{"formula": "Mn2FeAl3", "sg": "P4/mmm", "case": "no spin", "xc": "r²SCAN", "formation energy [eV per atom]": 0.09}
{"formula": "Ga₂Si₂O₇", "sg": "P2₁/c, monoclinic", "xc": "r²SCAN", "formation energy [eV per atom]": -2.56}
{"formula": "monoclinic RbTaO3", "sg": "C2/m", "xc": "r²SCAN", "formation energy [eV per atom]": -2.85}
{"formula": "HfSb", "sg": "P2₁3, cubic", "xc": "r²SCAN", "formation energy [eV per atom]": -0.61}